At the PBEsol on r2SCAN+rVV10 geometries level, a shorted capacitor of polar (Pca21) Hf0.5Zr0.5O2 (001) between Mo(110) electrodes (8 cation planes thick, ordered alloy, bcc Mo strained to fit the film, abrupt single-domain model, polarization counted from cubic fluorite, with Ti in place of the metal of the electrode's first plane at its top interface, polarized away from the top interface) (remark: not checked against measurements) shows a ΔΦ_B,n,top relative to the unmodified interface of -0.44 eV.
According to RPBE on r2SCAN+rVV10 geometries, a shorted capacitor of polar (Pca21) Hf0.5Zr0.5O2 (001) between W(110) electrodes (8 cation planes thick, ordered alloy, bcc W strained to fit the film, abrupt single-domain model, polarization counted from cubic fluorite, with Pt in place of the metal of the electrode's first plane at its top interface, polarized toward the top interface) (remark: not checked against measurements; an electrode reconstructed) has a ΔΦ_B,n,top relative to the unmodified interface of 1.05 eV.